{"compound": "Be2SeTe", "space_group": "I-42d, No. 122", "method": "r²SCAN", "lattice parameter along the a axis [angstrom]": 5.413, "length of lattice vector c [angstrom]": 10.81}
{"compound": "TaNbRu5Co", "space_group": "P4/mmm", "system": "Fe substituting for Co, 1 in 4", "method": "GGA-PBEsol", "lattice parameter along the a axis [angstrom]": 3.832, "length of lattice vector c [angstrom]": 7.574, "average bond length at the dopant site (12 nearest neighbors) [angstrom]": 2.687, "relative change in mean atomic volume [%]": 0.224}